First-principles data

WTe2 [R3m], +3% biaxial strain in the (0001) plane by r2SCAN+rVV10 → lattice parameter a 3.655 Å, lattice parameter c 21.06 Å, ρ_calc 8.977 g/cm³, average nearest-neighbor distance 2.747 Å, distance from tungsten to the closest atom in its first coordination shell 2.747 Å, longest center-to-vertex distance in the W coordination polyhedron 2.748 Å [experiment: unstrained WTe2 (Pmn21): density = 9.4 g/cm³]